Computed values

compound & symmetry & case & functional & distance between the Al-Al neighbours that the load stretches most (at 10% biaxial strain) [Å] & distance between the Al-Al neighbours that the load stretches most (at 12% biaxial strain) [Å] & distance between the Al-Al neighbours that the load stretches most (at 13% biaxial strain) [Å] & distance between the Al-Al neighbours that the load stretches most (at 14% biaxial strain) [Å] \\
\hline
Al & Fm$\bar{3}$m & in biaxial tension in (111), equal strains in the plane, free along its normal & r²SCAN & 3.102 & 3.158 & 3.187 & 3.215 \\